Calculated properties

[LDA] half-Heusler ZrCoSb: conduction-band effective mass = 1.66 m0